β-Ga2O3, complex formed by a Ge dopant on a Ga site and a Mg dopant on a Ga site, charge +1, spin 1/2, on the Ga site with 4 O at a mean 1.84 Å and the Ga site with 6 O at a mean 2.00 Å, about C1 symmetry, nucleus: Ge with 4 O at 1.73 to 1.77 Å, part of the defect, 3.71 Å from the atom with the most spin | DD-PBE0 on HSE06 geometries | nuclear quadrupole coupling constant CQ of ⁷³Ge: 26.6 MHz | net spin within the atom's Voronoi cell: 0.000 electrons
rutile GeO2 in P42/mnm, Os on Ge's site, charge 0, spin 1, about D2h symmetry, nucleus: Ge with 6 O at 1.86 to 1.93 Å, 2.93 Å from the atom with the most spin, mean of 2 alike | PBEsol on HSE06 geometries | nuclear quadrupole coupling constant CQ of ⁷³Ge: -22.2 MHz | net spin within the atom's Voronoi cell: -0.002 electrons
A-type La2O3, complex formed by a Ge dopant on a La site and a Si dopant on a La site, charge -1, spin 1/2, about C1 symmetry, nucleus: Ge with 2 O at 1.91 to 1.95 Å, part of the defect and with the most spin | DD-PBE0 on HSE06 geometries (remark: this charge is never the stable one) | nuclear quadrupole coupling constant CQ of ⁷³Ge: -49.4 MHz | net spin within the atom's Voronoi cell: 0.513 electrons
α-quartz SiO2 in P3221, Ge on Si's site next to S on O's site, charge +1, spin 1/2, about C1 symmetry, nucleus: Ge with 3 O at 1.70 to 1.72 Å and 1 S at 2.25 Å, part of the defect, 2.25 Å from the atom with the most spin | r²SCAN on HSE06 geometries | nuclear quadrupole coupling constant CQ of ⁷³Ge: -38.9 MHz | net spin within the atom's Voronoi cell: -0.006 electrons
bixbyite Y2O3, complex formed by a Ge dopant on an Y site and a Ge dopant on an Y site, charge -1, spin 1/2, on the Y site with 6 O at a mean 2.28 Å and the Y site with 6 O at a mean 2.28 Å, about C1 symmetry, nucleus: Ge with 3 O at 1.78 to 1.87 Å, part of the defect and with the most spin | DD-PBE0 on HSE06 geometries (remark: this charge is never the stable one) | nuclear quadrupole coupling constant CQ of ⁷³Ge: 31.5 MHz | net spin within the atom's Voronoi cell: 0.503 electrons
wurtzite AlN in No. 186, complex formed by a Ge dopant on an Al site and a Mg dopant on an Al site, charge -1, spin 1/2, about C1 symmetry, nucleus: Ge with 4 N at 1.90 to 2.00 Å, part of the defect and with the most spin | HSE06 (remark: this charge is never the stable one) | nuclear quadrupole coupling constant CQ of ⁷³Ge: 42.9 MHz | η_EFG: 0.28 | net spin within the atom's Voronoi cell: 0.279 electrons | s-orbital spin population in the atom's PAW sphere: 0.136 electrons | PAW-sphere p spin population of the atom: 0.047 electrons | atomic d spin population ρd (PAW sphere): 0.012 electrons
alpha-Al2O3 in No. 167, complex formed by a C dopant on an O site and a Ge dopant on an Al site, charge 0, spin 1/2, about C1 symmetry, nucleus: Ge with 1 C at 1.83 Å and 5 O at 1.88 to 2.09 Å, part of the defect, 1.83 Å from the atom with the most spin | PBEsol on HSE06 geometries | nuclear quadrupole coupling constant CQ of ⁷³Ge: 74.2 MHz | net spin within the atom's Voronoi cell: 0.012 electrons